| Crystal | Symmetry | Functional | Result |
|---|---|---|---|
| C14H19BF2O3 | P-1 | r2SCAN+rVV10 | mean Bader charge on carbon atoms 0.20 e; mean Bader charge on hydrogen atoms 0.02 e; mean Bader charge on boron atoms 2.48 e; mean Bader charge on oxygen atoms -1.29 e; mean Bader charge on fluorine atoms -0.86 e |
| IrRu4Ti5 | P4/mmm | r2SCAN | number of electrons in occupied 3d states per Ti atom 2.8; Ti 3d-band center vs. EF (occupied states) -3.05 eV; number of electrons in occupied 4d states per Ru atom 7.4; Ru 4d-band center vs. EF (occupied states) -3.28 eV; number of electrons in occupied 5d states per Ir atom 8.0; Ir 5d-band center vs. EF (occupied states) -4.15 eV |
| AlAsGa2Se3 | Cm | r2SCAN+rVV10 | calculated Eg 0.9 eV |
| CeCs2Li2S4 | C2/m | r2SCAN+rVV10 | calculated Eg 1.2 eV |